{"compound": "α-cristobalite SiO₂(101) with an F coverage of 4.9 nm⁻²", "system": "etch step (*O)3SiF + CF3(g) → (*O)2SiF• + *OCF3 (CF3• breaking the Si-O back bond, from the O side), 1.63 nm² cell", "method": "ωB97M-V//r2SCAN+rVV10", "remark": "not checked against measurements; other bonds change too", "E(product) − E(separated reactants) [eV]": 0.59}